We ran HSE06 on r2SCAN+rVV10 geometries on a substrate-free HfO2 film with a thickness of 6 cation layers, cut parallel to the (001) plane of the polar Pca21 crystal (polar axis ∥ c, HCl coverage of 1 per 26 Å² cell on each face, face signs from as-cut P) (remark: not checked against measurements; the film left that phase as it relaxed, and what it became depends on the search; sensitive to the arrangement of H; the k-mesh can miss a band edge) and found that its ionisation energy (polarization's positive face) is 8.59 eV, its ionisation energy (polarization's negative face) is 8.02 eV, its electron affinity (polarization's positive face) is 3.35 eV, its electron affinity (polarization's negative face) is 2.78 eV and its calculated band gap (counting any surface states) is 5.2 eV.
We ran one-shot HSE06 on r2SCAN+rVV10 orbitals and geometries on a free-standing (001) film of 6 cation layers cut from polar orthorhombic (Pca21) HfO2 (polar axis c, 1×2 cell, with 2 × (OH⁻ added on the positive face and H⁺ added on the negative face), doped with 1 Zr for Hf per 52 Å² cell, dopants in the middle layers) (remark: not checked against measurements; sensitive to the arrangement of H; the k-mesh can miss a band edge) and found that its ionisation energy (polarization's positive face) is 7.67 eV, its ionisation energy (polarization's negative face) is 6.58 eV, its electron affinity (polarization's positive face) is 2.41 eV, its electron affinity (polarization's negative face) is 1.32 eV and its calculated band gap (counting any surface states) is 5.3 eV.